Calculated properties

r2SCAN predicts that an In atom (bonded to 6 O; 2.90 Å from the defect) at an O vacancy holding two H (charge +2; as one H on metal and a hydroxyl; the missing O was bonded to 3 Ga; nearest metals Ga at 1.8 Å, Ga at 2.3 Å, Ga at 2.7 Å, Ga at 3.0 Å and Ga at 3.0 Å) in a-In-Ga-O (cation ratio In:Ga = 1:2) (remark: such values missed their lab check, which had only other elements; a learned potential made the glass) has a quadrupole coupling C_Q of ¹¹⁵In of -231 MHz and a field-gradient asymmetry η of 0.83.
HSE06 gives a Ca–vacancy defect pair (Ca_Hf–v_O) in m-hafnium dioxide (in its lowest form at each charge) (remark: the supercell may bias an open shell's anisotropy; its two charges lie on unlike sites or axes; not checked against measurements) a transition level above the valence band top at a hydrostatic volume change of -1.5% (0/-1) of 4.319 eV, a transition level above the valence band top at a hydrostatic volume change of +1.5% (0/-1) of 4.311 eV, a transition level above the valence band top at -2% biaxial strain in the (001) plane (0/-1) of 4.350 eV, a transition level above the valence band top at +2% biaxial strain in the (001) plane (0/-1) of 4.316 eV, a transition level above the valence band top at -1% strain under uniaxial stress along [100] (0/-1) of 4.348 eV and a transition level above the valence band top at +1% strain under uniaxial stress along [100] (0/-1) of 4.271 eV.